According to transition-state theory on ωB97M-V//r2SCAN+rVV10, the reaction Si-H* + HfCl4 → Si-Cl* + HfHCl3 at a full inhibitor layer of butylphosphonic acid (bound by BuPO3H2 + H* → PC4H10O3* + H2; 5.1 per nm²), less one molecule per cell, on H-terminated Si(100)-(2×1), one H per surface dimer atom (at a gas pressure of 10 Pa, in a 1.18 nm² simulation cell) (remark: not checked against measurements; with estimated vibrations) has a log10 of the net turnover frequency in s⁻¹ at 150 °C, neglecting competing reactions of -10.5, a log10 of the net turnover frequency in s⁻¹ at 250 °C, neglecting competing reactions of -5.7 and a log10 of the net turnover frequency in s⁻¹ at 350 °C, neglecting competing reactions of -4.2.
At the ωB97X-D3(BJ) level, gaseous CuCl(SMe2) (name: chloro(dimethyl sulfide)copper) shows a zero-point energy correction of 2.163 eV.
According to DFT-r2SCAN, hydrogen interstitial in low-density a-InGaZnO4 with a density of 5.24 g cm⁻³ (total charge -1, r(Ga–H) = 1.57 Å, r(H···O) = 2.40 Å to the nearest O) (remark: a learned potential made the glass; this method's wavenumbers just missed their lab check) has a highest hydrogen mode frequency, harmonic of 1899 1/cm and a net Bader charge of H of -0.41 e.
At the scalar-relativistic r2SCAN level, the Na + Ni system (two neutral atoms in free space) (pair energy minus the sum of the isolated-atom energies, lowest state found) (remark: not checked against measurements) shows an energy relative to the separated atoms at R = 0.45 Å of 822.4 eV, an energy relative to the separated atoms at R = 0.5 Å of 599.0 eV, an energy relative to the separated atoms at R = 0.6 Å of 339.9 eV, an energy relative to the separated atoms at R = 0.7 Å of 206.0 eV, an energy relative to the separated atoms at R = 0.8 Å of 127.4 eV and an energy relative to the separated atoms at R = 0.9 Å of 77.91 eV.
According to ωB97M-V//ωB97X-D3(BJ), the gas-phase dissociative electron attachment e⁻ + MoOCl(OiPr) → MoOCl + OiPr⁻ (remark: not checked against measurements) has a thermochemical threshold at 0 K of 2.47 eV.
At the r2SCAN+rVV10//rev-vdW-DF2 level, the reaction IrCl(CO)3* → Ir(CO)3* + Cl* on Ir(111) (remark: this method puts whole depositions too far uphill) shows a reaction energy E_rxn, non-interacting separate adsorbates of -0.14 eV.
At the DLPNO-CCSD(T)/CBS//B3LYP-D4 plus ωB97M-V/SMD solvation level, Si-O bond breaking by HF(aq) in SiO2 modeled as a Si(OSiH3)(OH)2-OSiH3 cluster (2 additional explicit H₂O, etchant at 1 mol L⁻¹, associative reaction path) (remark: this method missed its lab check) shows a Gibbs free energy barrier at 25 °C (largest rise from the reactants or any preceding minimum) of 78.0 kJ mol⁻¹ and a log10(k_Eyring/s⁻¹) per bond at 25 °C with 1 mol/L etchant of -0.9.
At the r2SCAN+rVV10 level, an unsupported (111) nanosheet comprising 4 cationic layers of orthorhombic Pca21-Hf0.5Zr0.5O2 ([001] polar axis, Hf and Zr on alternating atomic planes, adsorption of 4 H2O per face plus transfer of 1 H⁺ from the positive to the negative face in each 45 Å² cell) (remark: not checked against measurements; some molecules are loosely bound and turn easily; sensitive to the arrangement of H) shows a vacuum level difference between the polar faces (positive minus negative) of 0.61 eV and an IE shift vs. bare film (from bulk Ev, avg. of both faces) of -1.68 eV.